The neutral B interstitial in B2 CaPd (32-site supercell) was studied in r2SCAN+rVV10, where its density of states within about 0.4 eV of the Fermi energy equals 0.380 states/eV per atom.